At the PBEsol level, Na2AgTl3S6 (space group No. 12) shows a K_0 of 49 GPa.
According to PET-OMAD-S (machine-learned potential), Mg4La2PtCu (space group Amm2) has a K_0 of 54 GPa.